Simulation summary

| formula | system | functional | remark | result |
|---|---|---|---|---|
| gallium monoarsenide | complex formed by an As monovacancy and a Zn-on-Ga substitution, N↑ − N↓ equivalent to 0 μB at q = +2 and 1 μB at q = +1 | HISS | one charge is never the lowest (negative U); such values missed their lab check | free-to-bound emission linewidth at 0 K (electron capture in charge state +2) 0.11 eV |
| 4H-carborundum | complex formed by a Mg-on-Si substitution and a B-on-Si substitution, on two quasi-cubic Si lattice sites, total spin moment 2 μB in the +1 charge state and 3 μB in the 0 charge state | DD-r2SCAN | the spin is unsure; a lower electronic state was found; such values missed their lab check | free-to-bound emission linewidth at 0 K (electron capture in charge state +1) 0.51 eV |